Simulation summary

PET-OMAD-S (machine-learned potential) predicts that a (110)-oriented surface of zincblende gallium bismuthide (F-43m, no. 216) (film 6.7 angstroms in thickness) has a γ_surf of 0.4 J m⁻².
DFT (PBE) gives a (001)-oriented surface of bcc iron (Im-3m, no. 229) (film 12.6 angstroms in thickness) (remark: doubtful: it includes the strain energy of another functional's geometry) a γ_surf of 2.6 J m⁻². Experiment gives Fe (δ, Im-3m) a mean surface energy of 2.08 J/m² (solid at melting point).